Simulation summary

- CaAu<sub>2</sub>Si<sub>2</sub> in I4/mmm, #139: r2SCAN phonon-limited resistivity at 300 K along the best direction in r2SCAN 10.26 μΩ cm